Calculated properties

At the HSE06 level, Mg on In's site next to a vacancy of O in bixbyite In2O3 in Ia-3 (charge +2, spin 1/2, on the In site with 6 O at a mean 2.19 Å, about C1 symmetry, nucleus: In with 6 O at 2.12 to 2.36 Å, 4.62 Å from the atom with the most spin) shows a ¹¹⁵In nuclear quadrupole coupling constant of -125 MHz, an EFG asymmetry (V_xx − V_yy)/V_zz of 0.46, a Voronoi atomic spin population ρ of 0.000 electrons, a s-projected spin magnetization within the atom's PAW sphere of -0.004 electrons, a PAW-sphere p spin population of the atom of -0.001 electrons and an integrated d spin density inside the atomic PAW sphere of 0.005 electrons.
At the DD-PBE0 on HSE06 geometries level, a vacancy of Zn in InGaZnO4 in P2/m (Ga and Zn ordered in rows, charge +1, spin 1/2, about C1 symmetry, nucleus: In with 6 O at 2.15 to 2.23 Å, 4.69 Å from the atom with the most spin) (remark: the state is in doubt) shows a ¹¹⁵In nuclear quadrupole coupling constant of 193 MHz and a Voronoi atomic spin population ρ of 0.000 electrons.